Calculated properties

perovskite MgCNi3, uniaxially strained by -0.8% along [001] by LAK → density of states N(E) averaged over approximately E_F ± 0.2 eV 0.872 states/eV per atom
body-centered cubic rubidium by PBEsol → density of states N(E) averaged over approximately E_F ± 0.2 eV 0.886 states/eV per atom, mean magnitude of the group velocity on the Fermi surface 7.349 10⁵ m/s, G_Hill 0.94 GPa, Young's modulus E in the Hill approximation 2.56 GPa, single-crystal elastic constant C11 3.35 GPa, single-crystal elastic constant C12 2.82 GPa [experiment: shear modulus 0.91 GPa (bcc), Young's modulus 2.4 GPa, C11 2.96 GPa (bcc), C12 2.44 GPa (bcc)]
Mo3WN4 in P-3m1 by PBEsol → density of states N(E) averaged over approximately E_F ± 0.2 eV 0.360 states/eV per atom, G_Hill 230.5 GPa, Young's modulus E in the Hill approximation 577.7 GPa, single-crystal elastic constant C11 659.0 GPa, single-crystal elastic constant C12 234.8 GPa, single-crystal elastic constant C13 231.3 GPa
GaBi in P63/mmc by r2SCAN → density of states N(E) averaged over approximately E_F ± 0.2 eV 0.579 states/eV per atom
MoZrS4 in P-6m2, uniaxially strained by -0.75% along [11-20] by r2SCAN (remark: doubtful) → density of states N(E) averaged over approximately E_F ± 0.2 eV 0.133 states/eV per atom
germanium-II by revTPSS → density of states N(E) averaged over approximately E_F ± 0.2 eV 0.372 states/eV per atom, mean magnitude of the group velocity on the Fermi surface 13.99 10⁵ m/s
MoNbSe2Te2 in P-6m2, (0001) biaxial strain, ε = -1% by rev-vdW-DF2 → density of states N(E) averaged over approximately E_F ± 0.2 eV 0.624 states/eV per atom, strain energy 2.708 meV atom⁻¹, average in-plane stress (tensile positive) -1.568 GPa
InTaSb2O in C2/m, at 12 GPa by PBE (remark: doubtful) → density of states N(E) averaged over approximately E_F ± 0.2 eV 0.094 states/eV per atom